Computed values

Compound & System & Theory & Remark & Result \\
\hline
substrate-free HfO2 film 8 cation layers thick, cut parallel to the (112) plane of the tetragonal P42/nmc crystal & indexed on a 3.6 × 3.6 × 5.2 Å cell, with 3 H2O taken up on each face per 36 Å² cell & r2SCAN+rVV10 & not checked against measurements; it may have no barrier to the lower form; only metastable & mean surface M–(μ_3-O) bond distance 2.06 Å; average Bader charge of surface O_3c -1.31 e; mean cation–OH bond distance for 1-fold coordinated OH at the surface 2.00 Å; average Bader charge of surface OH bonded to 1 cation -0.67 e; mean surface M–(μ_2-OH) distance 2.16 Å; average q_Bader of surface OH bound to 2 cations -0.68 e \\
a free-standing (-101) film of 8 cation layers cut from monoclinic (P21/c) ZrO2 & with 1 × (O added as a peroxide) on each face per 35 Å² cell & r2SCAN+rVV10 & not checked against measurements & mean M–(μ_3-O) bond distance on the face with the lower vacuum energy level 2.12 Å; average Bader charge of O bonded to 3 cations at the surface with the lower vacuum level -1.30 e; mean bond length of peroxide O bound to 2 cations (at the face with the lower vacuum level) 2.21 Å; mean Bader charge of peroxide O bound to 2 cations (at the face with the lower vacuum level) -0.68 e \\